Computed values

clean TiN(100), surface Ti atom (bonded to 5 N, and to N of the adsorbate; 0.1 Å below the adsorbate-free surface's top heavy atom; one of 2 alike) beside the adsorbed product of the step Hf(NEtMe)4 → Hf(NEtMe)3* + NEtMe*, coverage 0.86 per nm² / PBEsol ΔSCF on r2SCAN+rVV10 geometries (remark: its lab check passed, but had no case like this; its calibration, in a metal, may not carry over; the product may have lower forms) / Ti 2p3/2 binding energy (referenced to the Fermi level, calibrated to one measured line): 454.65 eV